Compound  Symmetry  Case  Method  Remark  Harmonic average of the effective mass of holes over crystal directions [m_e]
CdZnTe2  Pna21  -  BLYP+D3(BJ)  -  0.194
triclinic C4H20Cl6Ir2O6  P-1  (001) in-plane biaxial strain of +1.6%  rev-vdW-DF2  doubtful  6.944